Task: estimate the PBEsol result for the (110) rock-salt SnSe surface (10.5 Å thin film).
Answer: electron work function 4.20 eV
Experiment gives SnSe (Pnma) a work function of 3.9 eV.

Q: What does PBEsol give for a slab model of the (0001) surface of AgRu2Y4 (ca. 8 Å thick, in the ordered crystal's own setting, outermost Y sites occupied by La)?
A: The electron work function is 2.27 eV.

Q: What does BEEF-vdW give for the (10-10) Ni3Pt surface [#166] (5.3 Å thin film)?
A: The electron work function is 5.10 eV.

Task: estimate the HSE06 result for the (010) AlLa2Si surface [#11] (12.2 Å thin film).
Answer: electron work function 2.94 eV

Task: estimate the r2SCAN+D3(BJ)+SOC result for the (110) HfScN2 surface [#123] (9.0 Å thin film) (remark: doubtful).
Answer: electron work function 1.94 eV

Q: What does SOGGA give for the (0001) Zn6Au8Pd surface [#148] (10.6 Å thin film)?
A: The electron work function is 4.87 eV.

Task: estimate the PBEsol result for the (100) ordered Ta0.5Nb1.5C surface [#31] (4.6 Å thin film).
Answer: electron work function 3.71 eV

Task: estimate the MS-B86bl result for the (0001) Mo2WV2 surface [#166] (17.7 Å thin film).
Answer: electron work function 3.78 eV